Simulation summary

## dissociation of adsorbed NH$_{3}$ into adsorbed NH$_{2}$ and H on Ru(10-15) with 1.8 preadsorbed Cp ligands per nm², simulation cell of 1.69 nm² in the surface plane
harmonic transition-state theory on r²SCAN+rVV10//rev-vdW-DF2 results
remark: the same calculation in rev-vdW-DF2 missed its lab check on clean surfaces' barriers
log10 k$_{f}$(200 °C) in s⁻¹: 5.6
log10 k$_{f}$(300 °C) in s⁻¹: 6.8
log10 k$_{f}$(400 °C) in s⁻¹: 7.7
log10 of the reverse reaction rate per site in s⁻¹ at unit coverages and 300 °C: -0.8

## GaN (P6$_{3}$mc), nitrogen recoil atom, WZ, PKA coordinated by 4 Ga, 192 atoms, 0 K, [-1 0.57 0.43 0.55] recoil, 33° to a PKA→bonded neighbor vector, impact parameter b = 1.1 Å for Ga 1.6 Å downrange, single run, E$_{PKA}$ = 17.2 eV
r²SCAN molecular dynamics results
excess potential energy over the defect-free crystal at t = 293.11 fs: 12.19 eV
excess potential energy over the defect-free crystal at t = 440.48 fs: 11.33 eV

## hydroxylated α-Al$_{2}$O$_{3}$(0001) surface with 15.3 bridging OH groups per nm², C atom (in a molecule with no bond to the surface; bonded to 3 H and C; one of 2 alike) of intact adsorbed iPrOH, θ = 0.73 nm⁻²
PBEsol ΔSCF on r²SCAN+rVV10 geometries results
remark: not checked against measurements
core-level C 1s binding-energy shift relative to C bonded to 3 H and C in gaseous iPrOH, a mean over 2 such atoms: -1.09 eV

## ZrC (Fm-3m), tensile loading in the [110] direction, uniaxial stress state
DFT (r2SCAN) results
remark: this method missed its lab check; in r2SCAN an instability sets in before the peak
ideal tensile strength (first maximum of the true stress): 54.2 GPa
ideal strength normalized by Young's modulus: 0.134

## diamond(111), with one H on each top C atom, after replacing 13.7 H per nm² by Cl, 0.88 nm² cell
r²SCAN+rVV10 results
remark: from a provisional projection; this coverage is unstable against its neighbours, or a lower structure was missed
mean ICOHP of the intact C–C back bonds before modification, for surface C bonded to 1 Cl of the added atoms: -10.78 eV
post-modification mean ICOHP of surviving C-C back bonds at surface C bonded to 1 added Cl: -10.69 eV

## amorphous In-Ga-Zn-O (In:Ga:Zn = 4:1:1), In atom (bonded to 6 O; to 7 O without the defect; 2.52 Å from the defect) at an O vacancy (charge +2; the missing O was bonded to 4 In; nearest metals In at 2.2 Å, In at 2.4 Å, In at 2.5 Å, In at 2.7 Å and In at 3.6 Å)
HSE06 on r²SCAN geometries results
remark: such values missed their lab check, which had only other elements; a learned potential made the glass
¹¹⁵In nuclear quadrupole coupling constant (C_Q): 190 MHz

## H-terminated Si$_{0.5}$Ge$_{0.5}$(100)-(2×1), one H per dimer atom, with added O at 3.3 nm⁻², recoil ejection of O from the surface, single recoil event of 12.35 eV, O knocked outward at 0° to the surface normal, starting 1.36 Å below the highest atom, 2 O-Si bonds to the substrate, 1.22 nm² supercell at 0 K
r²SCAN molecular dynamics results
upward displacement of the O atom at 58.73 fs: 3.50 angstrom
upward displacement of the O atom at 80.17 fs: 4.03 angstrom

## rutile TiO2 with 2 Al for Ti and 1 Mo for Ti in 16 formula units, lowest arrangement found, stress-free, space group Cm, the ideal rutile cell's axes a ≤ b
PBEsol on r²SCAN+rVV10 geometries results
remark: not checked against measurements
mean Z*$_{aa}$(Mo): 8.36 e
average Mo Born charge Z* parallel to b: 8.36 e
mean cc component of the Born effective charge tensor of Mo: 7.78 e
mean Z*$_{aa}$(O): -2.89 e
average O Born charge Z* parallel to b: -2.89 e
mean cc component of the Born effective charge tensor of O: -3.46 e

## amorphous In-Ga-Zn-O (In:Ga:Zn = 3:2:1), O atom (of a hydroxyl; neighbours Ga at 1.93 Å (which has 4 O), In at 2.15 Å (5 O), In at 2.52 Å (6 O); H at 0.996 Å; 1.0 Å from the defect) at an O vacancy holding two H (charge +2; as one H on metal and a hydroxyl; the missing O was bonded to 3 In and 1 Ga; nearest metals In at 2.1 Å, In at 2.2 Å, Ga at 2.4 Å, In at 2.4 Å and Ga at 3.7 Å)
LAK on r²SCAN geometries results
remark: such values missed their lab check; a learned potential made the glass
nuclear quadrupole coupling constant C_Q of ¹⁷O: -4.73 MHz
asymmetry parameter η of the electric field gradient tensor: 0.36

## Ir substitution for Al at the coincidence-lattice interface between IrAl(110) and O-terminated α-quartz SiO$_{2}$(0001), antisite defect on an Al site 1.0 Å off the interface plane, 1 antisite per 1.27 nm², 10:6 surface-cell ratio, 0° in-plane rotation, SiO$_{2}$ under 1.4% and -0.6% strain
DFT (r2SCAN) results
remark: not checked against measurements; an idealized interface, with no sites tried inside the SiO2; the partner has distorted; the host has moments that may be an artifact
ΔE$_{seg}$ from a substitutional site in bulk IrAl (negative = attractive): -0.18 eV

## SiH$_{3}$CH$_{3}$ on the Si-terminated (111) facet of TiSi$_{2}$ (C54 structure) after preadsorption of 10.3 CH$_{3}$ per nm², simulation cell of 1.36 nm² in the surface plane
RPBE//rev-vdW-DF2 results
remark: the same calculation in rev-vdW-DF2 missed its lab check on clean surfaces; the surface itself rearranges; the layer rearranges into a lower form than its reference; the layer has a lower arrangement that the search missed; may include a further rebuilding of the surface
adsorption energy E$_{ads}$ (negative = bound): 0.14 eV

## H-passivated diamond(111), neutral Si atom on C's site, 0.88 nm² slab cell
RPBE//r²SCAN+rVV10 results
remark: r2SCAN+rVV10 missed its lab check
segregation energy from layer 8 to the surface layer, negative if favorable: -1.57 eV
E$_{seg}$(8→2) (negative = favourable): -1.23 eV
segregation energy from the eighth atomic layer to the third atomic layer (negative if favourable): -0.47 eV
8th-to-4th-layer segregation energy (negative if favourable): -0.09 eV

## the aqueous cleavage of the Si-Si bond of SiHF-Si on an edge of a ten-atom cage cut from silicon and capped with H, as on a (100) face (a cluster model of silicon) by acid hydrolysis with H3O⁺, 3 further explicit waters, etchant at 1 mol/L, associative path
ωB97M-V/C-PCM//B3LYP-D4 results
remark: this method missed its lab check; the change with temperature is unreliable; probably too high, as the hydronium must stay beside the bond
log10(k$_{Eyring}$/s⁻¹) per bond at 80 °C with 1 mol/L etchant: -16.0
log10(k$_{Eyring}$/s⁻¹) per bond at 160 °C with 1 mol/L etchant: -12.8

## free-standing (-111) slab of monoclinic (P21/c) ZrO$_{2}$ with 6 cation layers, 2 H$_{2}$O on each face, 2 Y_Zr + 1 V_O per 44 Å² cell, dopants in the subsurface cation layer
r²SCAN+rVV10 results
remark: not checked against measurements
mean effective co-ordination number of yttrium: 6.9
mean yttrium bond length ⟨d⟩: 2.311 angstrom
average net Bader charge per Y atom: 2.25 e
shortest interatomic distance d(Y–Y): 3.67 angstrom
smallest separation between yttrium and a vacant oxygen site: 3.48 angstrom
average change in the vectors between bonded atoms far from any dopant: 0.07 angstrom

## SiO2 on the polar faces of 4H-SiC, C atom (bonded to 1 C at 1.52 Å and 3 Si at 1.97 to 1.98 Å; 1.6 Å from the defect's centre; 5.9 Å into the 4H-SiC from the interface at the C face (000-1) of 4H-SiC) at a Si vacancy (charge +2; 6.4 Å into the 4H-SiC from the interface at the C face (000-1) of 4H-SiC) in a stack
hybrid DFT (HSE06) results
remark: one small model of the interface; atoms move off their sites
IAO atomic charge of carbon in the electronic ground state: -0.72 e

## β-Si3N4(0001) with 6.0 NH2 and 6.0 NH per nm², band of the skeletal bend at C bonded to Mo and O (mixed with the skeletal bend at Mo bonded to five C and N; one mode per cell) at the reacting site after the step Mo(CO)6 → Mo(CO)5* + CO, 1.5 nm² cell
rev-vdW-DF2 results
remark: not checked against measurements; the product may have lower forms
infrared intensity per cell for polarization perpendicular to the surface: 0.1 km/mol

## yttrium substituting for zinc at the 180-degree domain wall on (21-30) in wurtzite ZnO, stepped IDB* (a kink each 2½ cells), propagating through movement of those kinks, net defect charge +1, one defect in each 89 Å² of wall
r²SCAN on r²SCAN+rVV10 geometries results
remark: not checked against measurements
total barrier to moving the same area of domain wall with no defect present: 0.486 eV

## monoclinic HfO$_{2}$ (P2$_{1}$/c), pair made of a substitutional Sn impurity at the Hf site and a substitutional Ba impurity at the Hf site, -1 charge state, S = 1/2, symmetry close to C1
r²SCAN on HSE06 geometries results
total spin-up minus spin-down population of the Ba atoms: 0.02 electrons
total spin-up minus spin-down population of the Hf atoms: -0.02 electrons
total spin-up minus spin-down population of the O atoms: 1.00 electrons
total spin-up minus spin-down population of the Sn atoms: 0.00 electrons

## product complex of the gas-phase protolysis Rh(EtCp)(chd) + HCl → Rh(chd)Cl + EtCpH, singlet; EtCpH: 1-ethylcyclopentadiene, chd: 1,3-cyclohexadiene
r²SCAN-D4//ωB97X-D3(BJ) results
remark: not checked against measurements
relative enthalpy ΔH at 298 K (isolated reactants taken as zero): -32.0 kJ mol⁻¹

## amorphous In$_{3}$GaZn$_{2}$O$_{8}$ with an amorphous Al$_{2}$O$_{3}$ overlayer, O atom (bonded to 3 Al at 1.79 to 1.85 Å; 2.5 Å from the defect's centre; 5.3 Å into the amorphous Al2O3 from the other interface) at an O vacancy (charge 0; 5.2 Å into the amorphous Al2O3 from the interface) in a stack
PBEsol ΔSCF on HSE06 geometries results
remark: atoms' shifts narrowly missed their lab check; one small model of the interface
O 1s chemical shift from the average binding energy in the bulk-like region of the amorphous Al$_{2}$O$_{3}$ in the absence of the defect: 0.05 eV
initial-state contribution to the O 1s core-level shift relative to the mean line position inside defect-free amorphous Al$_{2}$O$_{3}$: 0.40 eV
screening contribution to the O 1s binding-energy shift with respect to the average inside the a-Al$_{2}$O$_{3}$ without the defect: -0.35 eV

## a-In-Ga-O (cation ratio In:Ga = 3:1), O atom (bonded to 3 In and 1 Ga; 3.03 Å from the defect) at an O vacancy (charge 0; the missing O was bonded to 4 In; nearest metals In at 1.5 Å, In at 2.2 Å, In at 2.2 Å, In at 2.5 Å and In at 3.7 Å)
HSE06 on r²SCAN geometries results
remark: such values missed their lab check; a learned potential made the glass
nuclear quadrupole coupling constant C_Q of ¹⁷O: -2.99 MHz

## (101)-oriented alpha-cristobalite SiO$_{2}$ with 4.9 Q3 Si-OH surface sites per nm², band of the bend of OH bonded to Si (mixed with the bend of CH bonded to two C and Hf; Si-O stretch of O bonded to Hf and Si; the higher in wavenumber of 2 such; one mode per cell) at the reacting site after the step O-H* + Hf(MeCp)2Me(OMe) → O-Hf(MeCp)2(OMe)* + CH4, lateral cell size 1.6 nm²
r²SCAN+rVV10 results
remark: such values missed their lab check in r2SCAN+rVV10; the product may have lower forms
harmonic normal-mode frequency: 1055 cm⁻¹

## bare Co(0001) substrate, ordered monolayer of the thiol C11H22S (R-SH → RS* + ½ H2, R = undec-10-enyl), 5.44 molecules/nm², 2 per cell
rev-vdW-DF2 results
remark: this kind of calculation missed its lab check; such changes were mostly too negative
ΔΦ: -1.37 eV

## amorphous In-Ga oxide (In:Ga = 1:2), O atom (bonded to 1 In and 2 Ga; 2.93 Å from the defect) at an O vacancy holding two H (charge +2; as one H on metal and a hydroxyl; the missing O was bonded to 1 In and 2 Ga; nearest metals Ga at 1.9 Å, In at 2.2 Å, Ga at 2.5 Å, Ga at 2.8 Å and Ga at 3.6 Å)
DFT (r2SCAN) results
remark: such values missed their lab check; a learned potential made the glass
nuclear quadrupole coupling constant C_Q of ¹⁷O: 5.11 MHz
asymmetry parameter η of the electric field gradient tensor: 0.02

## CuAl2 (I4/mcm), free-standing 0.8 nm thick (100) film, 8 atomic layers, both faces Al-terminated and cut 1.09 Å above the next Al layer, with 3.5 N atoms/nm² adsorbed in an ordered layer on the top face
DFT (r2SCAN) results
remark: partly reconstructed from the ideal cut
density of states at the Fermi energy per conductor atom: 0.372 states/(eV atom)

## SiHCl3 adsorbed on Ru/Si-terminated CsCl-type RuSi(110) precovered with 6.2 CO per nm², 0.97 nm² cell
rev-vdW-DF2 results
remark: this method missed its lab check on clean surfaces
adsorption energy E$_{ads}$ (negative = bound): -0.48 eV

## cleavage of the Ge–O bond by HF in water for the Ge(OGeH$_{3}$)$_{2}$(OH)-OGeH$_{3}$ cluster model of GeO$_{2}$, extra explicit waters: 3, etchant: 1 M, mechanism: associative
B3LYP-D4/C-PCM results
remark: this method missed its lab check
ΔG(lower → upper point) at T = 25 °C using the barrier-determining pair from ωB97M-V: 41.3 kJ mol⁻¹

## gaseous B(NH2)(NHtBu)2, name: aminobis(tert-butylamino)borane
ωB97M-V//ωB97X-D3(BJ) results
nitrogen 2p content of the orbital vacated by vertical electron removal: 86 %
carbon 2p content of the orbital vacated by vertical electron removal: 10 %
root-mean-square (RMS) radius of the orbital from which the electron is removed in vertical ionization: 1.9 angstrom

## homogeneous gas-phase protolytic reaction between Al(CH$_{3}$)$_{3}$ and CH$_{3}$SH producing Al(CH$_{3}$S)(CH$_{3}$)$_{2}$ and CH$_{4}$
PBE0-D3(BJ)//ωB97X-D3(BJ) results
Δ$_{r}$H(298 K): -115.6 kJ mol⁻¹

## hydroxylated rutile SnO2(110), with 4.7 terminal OH and 4.7 bridging OH per nm², ordered monolayer of the silanetriol C6H8O3Si (O-H* + R-Si(OH)3 → O-Si(OH)2R* + H2O, R = phenyl), 3.11 molecules/nm², 2 per cell
r²SCAN+rVV10 on rev-vdW-DF2 geometries results
remark: not checked against measurements; sensitive to the slab's thickness; the silanes aren't cross-linked; includes a rearrangement of the surface
energy of reaction per attached molecule starting from the unfunctionalised substrate and the gas (negative if downhill): -0.82 eV

## Ti(NMe2)4 adsorbed on W(110), with half a layer of O in threefold hollows (2×1), intact molecule, surface coverage 0.88 nm^-2
r²SCAN+rVV10 results
remark: at best metastable, as a reacted form is lower in r2SCAN+rVV10
net Bader charge of the adsorbate: 0.24 e
ΔWF on adsorption: -1.72 eV

## fluorinated monoclinic ZrO2(-111), with 18.0 F per nm², reaction Zr(SCH3)2* + F* + CH3SH(g) → Zr(SCH3)3* + HF(g) at a top Zr atom (originally bonded to 6 F; already out on the surface, 6.4 Å from its lattice site), in a rebuilt form of the surface, 1.33 nm² cell
rev-vdW-DF2//r²SCAN+rVV10 results
remark: not checked against measurements; a state may be metastable; includes a rearrangement of the surface; the surface has many rebuilt forms, and lower ones may exist; the surface is metastable, as it has a lower form
energy change on ligand uptake: 0.78 eV